First-principles data

r2SCAN predicts that Mg2RuSi (P63/mmc) has a ħω_p of 5.25 eV, a vF,rms of 5.55 ×10⁵ m/s, a ρ·λ of 11.4 ×10⁻¹⁶ Ω m², a lowest free-carrier plasma energy of 3.04 eV, a largest principal plasma frequency of 6.06 eV and a ρλ product along the best axis of 9.58 ×10⁻¹⁶ Ω m².
HSE06 gives Ra2Fe(HP2O7)(P2O7) (#1) a size of the largest magnetic moment inside any iron atomic sphere of 4.11 Bohr magnetons.
r2SCAN predicts that La4Rh2Cu (#8) has a Fermi-level density of states of 0.74 per eV per atom.
r2SCAN+rVV10 gives K3In3SnBr8 (#166) a CBM effective mass of 0.52 m_e.
HSE06 predicts that MgUB2O7 (#57) has a calculated lowest direct bandgap of 4.38 eV, a calculated band gap in the presence of spin-orbit coupling of 4.06 eV and a calculated smallest same-k valence-to-conduction gap with SOC of 4.07 eV.
r2SCAN predicts that Y3MnGaS7 (P63) has an energy separation to the next valence band of the same spin of 0.00 eV.
r2SCAN+U+rVV10 predicts that C12H22Cl2CoN2O12 (P-1) has a Co local moment of 2.65 Bohr magnetons.
r2SCAN predicts that TiRhIrZn (#216) has a mean atomic volume of 13.9 Å3/atom.
r2SCAN shifted to the HSE06 gap + SOC gives LaBi3S6 (#11) a refractive index (589 nm, 9° from c) of 3.84, a refractive index nearly perpendicular to (100) at a wavelength of 589 nm of 4.02 and a nb(589 nm) of 4.07.
r2SCAN+rVV10 shifted to the HSE06 gap gives Ca3BiP (#167) a n(E ⊥ c) at 589 nm of 4.08 and a nc(589 nm) of 3.83.
r2SCAN gives Ca2Cu2Zn (C2/c) a 400–700 nm absorption cross section per volume of a sphere in water in the small-particle limit of 34 μm²/μm³ and a 700–1350 nm absorption cross section per volume of a sphere in water in the small-particle limit of 3.8 μm²/μm³.
r2SCAN predicts that CrAl2 (#62) has an interband ε2 at 0.5 eV of 84, an interband ε2 at 0.75 eV of 58, an interband ε2 at 1 eV of 40, an interband ε2 at 1.25 eV of 35, an interband ε2 at 1.5 eV of 32 and an interband ε2 at 2 eV of 22.
r2SCAN predicts that SrSbO2Br (#63) has a Sb 5s orbital occupancy per atom of 1.5, a mean energy of the filled antimony 5s states measured from the valence band edge of -6.44 eV, a Sb 5p orbital occupancy per atom of 1.6, a mean energy of the filled antimony 5p states measured from the valence band edge of -3.66 eV, an O 2p orbital occupancy per atom of 5.1 and a mean energy of the filled oxygen 2p states measured from the valence band edge of -3.18 eV.
r2SCAN+rVV10 shifted to the HSE06 gap predicts that NdTmH2Br4 (#187) (remark: 4f levels left out) has an optical absorption edge at 1 μm⁻¹ (direct transitions only) of 4.42 eV, a calculated excess of the optical onset over the energy gap of 0.08 eV, an optical absorption edge at 10 μm⁻¹ (direct transitions only) of 4.93 eV, an absorption coefficient at 589 nm from direct transitions of 0.00 per μm and a theoretical maximum power conversion efficiency of a 0.5 μm thick solar cell from direct absorption of 0.0 %.
r2SCAN predicts that Ba4MgZn3 (#123) has a Fermi-level density of states of 0.71 per eV per atom.
r2SCAN predicts that Cd3(BO3)2 (cadmium orthoborate) (#2) has an elastic tensor component C11 of 168 GPa, an elastic tensor component C12 of 83.9 GPa, an elastic tensor component C13 of 116 GPa, an elastic tensor component C22 of 125 GPa, an elastic tensor component C23 of 86.1 GPa and an elastic tensor component C33 of 175 GPa.
r2SCAN predicts that CoNi2B (#63) has an average volume of cobalt atoms by Bader partitioning of 10.0 Å3, an average volume of nickel atoms by Bader partitioning of 10.0 Å3 and an average volume of boron atoms by Bader partitioning of 7.0 Å3.
r2SCAN+rVV10 gives C18H18AuN6NaO2S6 (#2) a magnitude of the O quadrupole coupling constant of 8.42 MHz and a frequency of the uppermost O NQR line of 2.46 MHz.
r2SCAN gives BaCa2YAu4 (#166) an average volume of barium atoms by Bader partitioning of 27.9 Å3, an average volume of calcium atoms by Bader partitioning of 14.5 Å3, an average volume of yttrium atoms by Bader partitioning of 15.6 Å3 and an average volume of gold atoms by Bader partitioning of 34.1 Å3.
r2SCAN predicts that TiNbRhAu (#99) has a 3d-projected local density of states at the Fermi level per eV per titanium atom of 1.48, a 4d-projected local density of states at the Fermi level per eV per niobium atom of 1.31, a 4d-projected local density of states at the Fermi level per eV per rhodium atom of 0.50 and a 5d-projected local density of states at the Fermi level per eV per gold atom of 0.16.
r2SCAN gives Li2IrF6 (lithium hexafluoroiridate(IV)) (#136) a depth of the opposite-spin VBM below the overall VBM of 0.30 eV and a spin splitting between the conduction band edges of 2.67 eV.
r2SCAN+rVV10 gives AuSb4Te7 (#164) a centre of gravity of the occupied Te 5s states with respect to the Fermi energy of -11.41 eV, a Te 5p orbital occupancy per atom of 4.3 and a centre of gravity of the occupied Te 5p states with respect to the Fermi energy of -2.99 eV.
HSE06 predicts that Y2BiSb (#166) has a calculated VBM–CBM gap of 0.00 eV.
r2SCAN predicts that SrPt2Al5 (Immm) has a R at λ = 450 nm of 53 %, a R at λ = 550 nm of 50 %, a R at λ = 633 nm of 55 % and a R at λ = 650 nm of 57 %.
r2SCAN+U gives Ba3Fe2GaO9 (#164) a 400–700 nm absorption cross section per volume of a sphere in water in the small-particle limit of 19 μm²/μm³ and a 700–1350 nm absorption cross section per volume of a sphere in water in the small-particle limit of 16 μm²/μm³.
r2SCAN predicts that Ni5SiBi (#123) has a 3d-projected local density of states at the Fermi level per eV per nickel atom of 0.50, a 3p-projected local density of states at the Fermi level per eV per silicon atom of 0.11, a 6s-projected local density of states at the Fermi level per eV per bismuth atom of 0.033 and a 6p-projected local density of states at the Fermi level per eV per bismuth atom of 0.49.
HSE06 gives Ba3Ta2O8 (#166) a calculated lowest direct bandgap of 6.11 eV, a calculated band gap in the presence of spin-orbit coupling of 6.06 eV and a calculated smallest same-k valence-to-conduction gap with SOC of 6.12 eV.
r2SCAN gives La8Ag2Al (#12) a L* of 86, a CIE a* of -1, a CIE b* of 4 and a C*ab of 4.
r2SCAN predicts that AgCuSbO4 (#74) (remark: elastically unstable) has an elastic tensor component C44 of 58.2 GPa, an elastic tensor component C55 of -5.3 GPa and an elastic tensor component C66 of 14.2 GPa.
r2SCAN predicts that ScV4Al8 (#139) has a ΔHf of -0.33 eV/atom.
r2SCAN gives Gd2ReO5 (#87) an ab-plane hole mass of 13 m_e and a hole effective mass along the c axis of 1.4 m_e.
r2SCAN+rVV10 predicts that Ba3CeSe7 (#44) has an energy offset between the first and second valence bands of 0.02 eV.